Computed values

At the r2SCAN+rVV10 level, AuAlO2 (P3m1) shows a mean Fermi velocity of 1.382 10⁵ m/s.
At the DFT-PBEsol level, WTaN2 (P4/mmm, No. 123) (remark: doubtful) shows a mean Fermi velocity of 6.910 10⁵ m/s.
According to DFT-PBEsol, EuPt3 (Fm-3m) has a mean Fermi velocity of 1.829 10⁵ m/s and a largest spin moment on one atom of 6.292 μB.
According to optB88-vdW, 1T-palladium diselenide (at 3 GPa) (remark: doubtful) has a mean Fermi velocity of 5.279 10⁵ m/s.